Computed values

monoclinic ordered Ge0.5Si1.5C3 (space group Cm), point defect Ga_Si (site 3 of 3), 16.7% Ga by PBE+D3(BJ) → DOS near EF (about ±0.4 eV) 0.122 states/eV per atom
permingeatite (Cu3SbSe4) by GGA-PBEsol → DOS near EF (about ±0.4 eV) 0.392 states/eV per atom
tetragonal Ti3CrN4 (space group P4/mmm) by WC → DOS near EF (about ±0.4 eV) 0.440 states/eV per atom, spin polarization around the Fermi energy 10.79 %, maximum local spin moment 2.090 μ_B
TaWS2Se2 (space group P-6m2), neutral W vacancy, 24-atom cell by PBE+D3(BJ) → DOS near EF (about ±0.4 eV) 0.694 states/eV per atom
beta-NiAl, point defect Ge_Al, 1 in 16 by GGA-PBE → DOS near EF (about ±0.4 eV) 0.405 states/eV per atom
tetragonal ZrRuNiSi2 (space group I-4m2), neutral point defect Va_Ni, 25-atom cell by GGA-PBE → DOS near EF (about ±0.4 eV) 0.564 states/eV per atom
trigonal WRuN2 (space group P3m1) by GGA-PBEsol → DOS near EF (about ±0.4 eV) 0.533 states/eV per atom
rhombohedral TiTaC2 (space group R-3m), point defect F_C, 1 in 14 by BLYP → DOS near EF (about ±0.4 eV) 0.296 states/eV per atom
monoclinic Li3FeN2 (space group C2/c), neutral point defect Li_Fe, 24-atom cell by vdW-DF-cx → DOS near EF (about ±0.4 eV) 0.339 states/eV per atom, spin polarization around the Fermi energy 12.94 %, total magnetization of the cell 5.708 μ_B, maximum local spin moment 1.678 μ_B
cubic AgCd (space group Pm-3m) by GGA-PBEsol → DOS near EF (about ±0.4 eV) 0.251 states/eV per atom
breithauptite (NiSb) (space group P63/mmc), (11-20) surface, 5.9 Å film by GGA-PBEsol → DOS near EF (about ±0.4 eV) 0.676 states/eV per atom
CaCdZn4Ge2 (space group R-3m), neutral Zn-on-Ge antisite, 32-atom cell by GGA-PBE → DOS near EF (about ±0.4 eV) 0.336 states/eV per atom
tetragonal BaHfZn2 (space group P4/mmm) by GGA-PBEsol → DOS near EF (about ±0.4 eV) 0.632 states/eV per atom
Mg2CuZnO4 (space group Pmmm) by LAK → DOS near EF (about ±0.4 eV) 0.319 states/eV per atom
rhombohedral InAs (space group R-3m), under +0.8% of biaxial strain in the (111) plane by LDA → DOS near EF (about ±0.4 eV) 0.530 states/eV per atom
Ba (space group Im-3m) by WC → DOS near EF (about ±0.4 eV) 1.479 states/eV per atom
TiPtSe3Te, freestanding sheet by GGA-PBE → DOS near EF (about ±0.4 eV) 0.232 states/eV per atom
C15 HfZn2, point defect Ta_Hf, 12.5% Ta by GGA-PBE (remark: doubtful) → DOS near EF (about ±0.4 eV) 0.873 states/eV per atom
trigonal TaMoSSe3 (space group P3m1), point defect P_Se (site 2 of 3), 1 in 12 by optB88-vdW → DOS near EF (about ±0.4 eV) 0.466 states/eV per atom
lautite (CuAsS), point defect P_As, 25% P by TPSS → DOS near EF (about ±0.4 eV) 0.094 states/eV per atom
monoclinic NbWSeS3 (space group Cm) by PBE+D3(BJ) → DOS near EF (about ±0.4 eV) 0.417 states/eV per atom, enthalpy of mixing ΔH_mix from the Pm end members NbWS4 and NbWSe4 -2.581 meV atom⁻¹
trigonal NbWS2Se2 (space group P3m1), neutral point defect S_W, 24-atom cell by vdW-DF-cx → DOS near EF (about ±0.4 eV) 0.548 states/eV per atom
WMoS2Te2 (space group Pm) by PBE+D3(BJ) → DOS near EF (about ±0.4 eV) 0.301 states/eV per atom
C11b Hf2Cu, under -0.8% of biaxial strain in the (001) plane by LDA → DOS near EF (about ±0.4 eV) 0.596 states/eV per atom